Computed values

## C in Fd-3m, As on C's site next to interstitial H, net spin 1 μB at charge +1 and 0 μB at charge 0, in a metastable form at charge +1
HISS results
remark: the pair isn't bound at some charges
ΔQ in the one-dimensional configuration coordinate diagram (+1/0): 1.03 amu^½ Å
peak atomic displacement for the +1/0 charge-state pair: 0.11 Å

## m-zirconium oxide, Pt_Zr, net spin moment: 0 μB for charge 0, 1 μB for charge -1
HSE06 results
remark: one charge is never the lowest (negative U)
ΔQ in the one-dimensional configuration coordinate diagram (0/-1): 2.25 amu^½ Å
peak atomic displacement for the 0/-1 charge-state pair: 0.29 Å